Relaxed structures from a DFT study of atomic N adsorbed on bare tetragonal SrTiO3(001), TiO2-ended

They can include metastable forms and reference structures, such as a clean host or a free molecule. Learned potentials proposed many of the starting structures, and made any amorphous part.

A slab (NO64Sr16Ti24, net moment 1 μB), relaxed in r2SCAN+rVV10 with the first 40 atoms held:
105
Lattice="11.0046 0 0 0 11.0046 0 0 0 25" pbc="T T F"
O 1.368 1.44 5.019
O 4.113 1.425 5.011
O 6.871 1.44 5.019
O 9.615 1.425 5.011
O 1.376 4.192 5.007
O 4.133 4.176 5
O 6.878 4.192 5.007
O 9.636 4.176 5
O 1.368 6.943 5.019
O 4.113 6.928 5.011
O 6.871 6.943 5.019
O 9.615 6.928 5.011
O 1.376 9.694 5.007
O 4.133 9.679 5
O 6.878 9.694 5.007
O 9.636 9.679 5
Ti 2.747 2.672 5.094
Ti 8.249 2.672 5.094
Ti 5.495 5.42 5.092
Ti 10.997 5.42 5.092
Ti 2.747 8.175 5.094
Ti 8.249 8.175 5.094
Ti 5.495 10.922 5.092
Ti 10.997 10.922 5.092
Sr -0.001 2.709 6.84
Sr 5.502 2.709 6.84
Sr 2.739 5.46 6.839
Sr 8.241 5.46 6.839
Sr -0.001 8.211 6.84
Sr 5.502 8.211 6.84
Sr 2.739 10.963 6.839
Sr 8.241 10.963 6.839
O 5.492 0.015 6.94
O 10.994 0.015 6.94
O 2.755 2.787 6.94
O 8.258 2.787 6.94
O 5.492 5.518 6.94
O 10.994 5.518 6.94
O 2.755 8.29 6.94
O 8.258 8.29 6.94
O 1.49 1.291 8.891
O 6.997 1.297 8.87
O 4.241 1.524 8.888
O 9.747 1.521 8.929
Ti 2.744 2.67 8.89
Ti 8.248 2.682 8.888
O 1.258 4.038 8.889
O 6.762 4.043 8.885
O 4.012 4.274 8.903
O 9.509 4.273 8.895
Ti 5.476 5.429 8.887
Ti 10.991 5.43 8.887
O 1.484 6.785 8.893
O 6.995 6.794 8.875
O 4.245 7.02 8.925
O 9.745 7.029 8.902
Ti 8.248 8.176 8.891
O 1.247 9.547 8.864
O 6.762 9.548 8.894
O 4.011 9.782 8.913
O 9.507 9.784 8.914
Ti 5.479 10.927 8.888
Ti 10.987 10.921 8.894
Ti 2.742 8.182 8.962
O 5.537 0.049 10.836
O 2.763 2.771 10.841
O 11.003 5.494 10.841
O 8.245 8.26 10.843
Sr 5.472 2.719 10.918
Sr 10.986 2.75 10.926
O 8.238 2.777 10.852
Sr 2.725 5.477 10.939
O 5.543 5.5 10.851
Sr 8.237 5.489 10.926
Sr 5.476 8.228 10.944
Sr 11.002 8.219 10.936
O 2.695 8.313 10.855
O 0.072 10.966 10.88
Sr 2.735 10.956 10.945
Sr 8.203 10.978 10.917
Ti 10.867 0.05 12.715
O 1.4 1.399 12.743
Ti 2.674 2.734 12.686
Ti 8.171 2.741 12.691
Ti 5.482 5.435 12.687
Ti 10.924 5.488 12.688
O 1.411 6.874 12.727
Ti 8.178 8.246 12.688
O 4.187 9.639 12.697
O 9.675 9.636 12.748
Ti 5.423 10.989 12.683
O 4.154 1.37 12.771
O 6.909 1.417 12.782
O 9.632 1.403 12.803
O 1.434 4.135 12.78
O 4.192 4.13 12.767
O 9.68 4.129 12.77
O 6.932 4.165 12.809
O 4.179 6.865 12.771
O 6.915 6.905 12.782
O 9.67 6.878 12.763
Ti 2.772 8.114 12.847
O 6.93 9.653 12.771
N 1.383 9.705 13.199
O 1.91 9.154 14.256

A slab (NO64Sr16Ti24, net moment 1 μB), relaxed in r2SCAN+rVV10 with the first 40 atoms held:
105
Lattice="11.0046 0 0 0 11.0046 0 0 0 25" pbc="T T F"
O 1.368 1.44 5.019
O 4.113 1.425 5.011
O 6.871 1.44 5.019
O 9.615 1.425 5.011
O 1.376 4.192 5.007
O 4.133 4.176 5
O 6.878 4.192 5.007
O 9.636 4.176 5
O 1.368 6.943 5.019
O 4.113 6.928 5.011
O 6.871 6.943 5.019
O 9.615 6.928 5.011
O 1.376 9.694 5.007
O 4.133 9.679 5
O 6.878 9.694 5.007
O 9.636 9.679 5
Ti 2.747 2.672 5.094
Ti 8.249 2.672 5.094
Ti 5.495 5.42 5.092
Ti 10.997 5.42 5.092
Ti 2.747 8.175 5.094
Ti 8.249 8.175 5.094
Ti 5.495 10.922 5.092
Ti 10.997 10.922 5.092
Sr -0.001 2.709 6.84
Sr 5.502 2.709 6.84
Sr 2.739 5.46 6.839
Sr 8.241 5.46 6.839
Sr -0.001 8.211 6.84
Sr 5.502 8.211 6.84
Sr 2.739 10.963 6.839
Sr 8.241 10.963 6.839
O 5.492 0.015 6.94
O 10.994 0.015 6.94
O 2.755 2.787 6.94
O 8.258 2.787 6.94
O 5.492 5.518 6.94
O 10.994 5.518 6.94
O 2.755 8.29 6.94
O 8.258 8.29 6.94
O 1.49 1.294 8.884
O 6.988 1.3 8.885
O 4.238 1.522 8.909
O 9.742 1.514 8.895
Ti 2.733 2.687 8.883
Ti 8.252 2.675 8.887
O 1.279 4.033 8.857
O 6.768 4.05 8.902
O 4.017 4.271 8.912
O 9.514 4.258 8.906
Ti 5.479 5.432 8.886
Ti 10.985 5.426 8.943
O 1.486 6.808 8.891
O 6.98 6.795 8.882
O 4.238 7.023 8.894
O 9.733 7.009 8.943
Ti 2.752 8.18 8.885
Ti 8.237 8.186 8.944
O 1.268 9.555 8.887
O 6.755 9.56 8.861
O 4.011 9.777 8.908
O 9.526 9.77 8.914
Ti 5.481 10.933 8.883
Ti 10.982 10.937 8.884
O 0.031 0.021 10.845
O 8.257 2.755 10.849
O 0.081 5.435 10.846
O 5.513 5.526 10.849
O 2.756 8.278 10.845
O 8.174 8.326 10.844
O 5.533 0.005 10.859
Sr 5.482 2.732 10.925
Sr 10.985 2.726 10.937
O 2.735 2.775 10.86
Sr 8.2 5.448 10.883
Sr 2.72 5.478 10.945
Sr 5.484 8.23 10.937
Sr 0.016 8.263 10.859
Sr 2.723 10.976 10.921
Sr 8.226 10.975 10.945
O 9.644 6.877 12.413
Ti 2.72 2.685 12.696
Ti 8.168 2.739 12.693
Ti 5.42 5.491 12.691
Ti 2.662 8.243 12.69
O 9.698 9.611 12.743
Ti 5.437 10.977 12.695
Ti 10.926 10.982 12.688
O 1.415 1.41 12.789
O 4.153 1.389 12.771
O 6.91 1.401 12.788
O 9.667 1.365 12.772
O 4.178 4.135 12.771
O 6.93 4.142 12.766
O 9.679 4.139 12.779
Ti 0.019 5.381 12.793
O 1.383 6.924 12.757
O 4.155 6.88 12.774
O 6.917 6.901 12.786
Ti 8.138 8.268 12.789
O 4.186 9.644 12.774
O 1.443 9.661 12.781
O 6.921 9.666 12.848
O 1.429 4.156 12.851
N 9.641 6.87 13.764
